First-principles data

| Crystal | Case | Functional | Remark | Shortest bond length C-C [Å] | Longest bond length C-C [Å] | Bond length C-Ru [Å] | Height above the adsorbate-free surface's top heavy atom [Å] |
|---|---|---|---|---|---|---|---|
| α-Al₂O₃ (0001) (hydroxylated, bridging OH: 15.3 nm⁻²) | C atom (in a molecule with no bond to the surface; bonded to 3 C and Ru; one of 2 alike) of intact adsorbed Ru(EtCp)2, coverage = 0.73/nm2 | r²SCAN+rVV10 | - | 1.43 | 1.49 | 2.19 | 4.2 |
| SiO₂(101) (α-cristobalite, single SiOH: 4.9 nm⁻²) | C atom (in C7H9O3Ru; bonded to 3 C and Ru) of the adsorbed product of the step O-Ru(EtCp)* + O3 → O-Ru(EtCpO3)* (earlier: Ru(EtCp)(dmpd) binds at O-H and loses dmpd as Hdmpd; dmpd = 2,4-dimethylpentadienyl), coverage = 0.61/nm2 | r²SCAN+rVV10 | the product may have lower forms | 1.45 | 1.51 | 2.10 | 2.2 |